Co3Cu in I4/mmm was studied in DFT-PBEsol, where its density of electronic states g(E) within roughly 0.2 eV on either side of the Fermi level equals 1.265 states/eV per atom, its average Fermi velocity equals 2.474 10⁵ m/s, its near-EF spin polarization equals -74.34 % and its highest spin magnetic moment among all atomic sites equals 1.716 μB.
Zr3CN2 in Immm (-2% uniaxial strain along [001]) was studied in DFT-PBEsol, where its density of electronic states g(E) within roughly 0.2 eV on either side of the Fermi level equals 0.280 states/eV per atom, its strain-induced change in total energy equals 6.697 meV per atom and its uniaxial tensile stress (negative in compression) equals -8.654 GPa.
ordered Ta0.5Nb0.5C in P-6m2 was studied in LAK, where its density of electronic states g(E) within roughly 0.2 eV on either side of the Fermi level equals 0.207 states/eV per atom.
ScTiAl2O6 in R3 was studied in DFT-PBEsol, where its total magnetic moment per atom equals 0.10 μB/atom.
Li2PdCd in Fm-3m was studied in DFT (LDA), where its cell volume per atom equals 13.9 A^3/atom.
A sheet of InTe (indium monotelluride) was studied in DFT-PBE, where its EA equals 3.72 eV.
Within EAM (force field), Co2AlCu in P-6m2 is found to have an incompressibility of 113 GPa.
Sr2BiTaO6 in Amm2 was studied in r2SCAN+rVV10, where its reciprocal of the direction-averaged inverse hole effective mass equals 1.443 mₑ.